Simulation summary

formula	system	functional	remark	E(+3/+2) - E<sub>VBM</sub> [eV]	E<sub>CBM</sub> - E(+3/+2) [eV]	E(+2/+1) - E<sub>VBM</sub> [eV]	E<sub>CBM</sub> - E(+2/+1) [eV]
hexagonal gallium mononitride	Fe interstitial (Fe<sub>i</sub>)	HSE06	further charges may be stable	0.19	3.01	1.94	1.26